{"compound": "SnZn₂SeTe₂", "space_group": "Cm, No. 8", "method": "DFT-PBEsol", "remark": "without LO-TO splitting", "top zone-centre optical mode [cm-1]": 208}